At the harmonic transition-state theory on rev-vdW-DF2 level, the reaction N2H4* → 2 NH2* on Mo(110) precovered with 10.7 O per nm² (1.12 nm² cell) (remark: this method missed its lab check on clean surfaces' barriers; the layer has a lower arrangement that the search missed) shows a decadic logarithm of the forward rate coefficient in s⁻¹ at 200 °C of 5.1, a decadic logarithm of the forward rate coefficient in s⁻¹ at 300 °C of 6.5, a decadic logarithm of the forward rate coefficient in s⁻¹ at 400 °C of 7.6 and a lg(k_rev/s⁻¹) at 300 °C, site-normalised, unit coverages of -14.3.